Computed values

Within HSEsol, AlB2-type niobium diboride is found to have a density of states within about 0.2 eV of the Fermi energy of 0.281 states/eV per atom and an average Fermi velocity of 9.793 10⁵ m/s. Within DFT-PBEsol, FePd6Sb (P4/mmm) (+3% biaxial strain in the (001) plane, other dimensions held) is found to have a density of states within about 0.2 eV of the Fermi energy of 0.678 states/eV per atom, a spin polarization near the Fermi level of -40.57 %, a highest spin moment of any atom of 3.490 μB, an energy relative to the unstrained structure of 30.88 meV atom⁻¹ and an average in-plane stress (tensile positive) of 10.15 GPa. Y4PdAu2Zn (R-3m, No. 166) (-2% uniaxial strain along [11-20]) was studied in DFT-r2SCAN, where its density of states within about 0.2 eV of the Fermi energy equals 0.531 states/eV per atom, its energy relative to the unstrained structure equals 2.447 meV atom⁻¹ and its uniaxial normal stress (compression negative) equals -1.696 GPa. Within DFT-r2SCAN, Ti3V2 (R-3m, No. 166) is found to have a density of states within about 0.2 eV of the Fermi energy of 1.518 states/eV per atom. Within DFT-r2SCAN, Zr2Cu3AgSi4 (C222, No. 21) is found to have a density of states within about 0.2 eV of the Fermi energy of 0.215 states/eV per atom. Mn2Al (I4/mmm, No. 139) (-0.5% biaxial strain in the (110) plane) was studied in WC, where its density of states within about 0.2 eV of the Fermi energy equals 0.936 states/eV per atom and its average Fermi velocity equals 2.153 10⁵ m/s. Within rVV10, CaNi2GeSi (P4/nmm, No. 129) (on the lattice of CaPt2GeSi) is found to have a density of states within about 0.2 eV of the Fermi energy of 0.679 states/eV per atom. Within DFT-r2SCAN, TiPt3Al5 (Imm2) (+3% uniaxial strain along [100], other dimensions held) is found to have a density of states within about 0.2 eV of the Fermi energy of 0.545 states/eV per atom and a uniaxial normal stress (compression negative) of 6.394 GPa.